Computed values

Calculations on a surface Zr atom (bonded to 6 O, and to Cl of the adsorbate; 1.2 Å below the adsorbate-free surface's top heavy atom; one of 4 alike) beside the adsorbed product of the step HfCl4 → HfCl3* + Cl* on clean (-111)-oriented monoclinic ZrO2 surface (adsorbed at an areal density of 0.75/nm²) with r²SCAN ΔSCF on r²SCAN+rVV10 geometries (remark: its lab check passed, but had no case like this; the product may have lower forms; less sure for a transition metal in a compound) yield a Zr 3d5/2 binding energy shift relative to the substrate peak of 0.16 eV, an initial-state term of ΔEB(Zr 3d5/2) relative to the substrate line of 0.16 eV and a core-hole screening contribution to the Zr 3d5/2 BE shift relative to the substrate signal of 0.00 eV.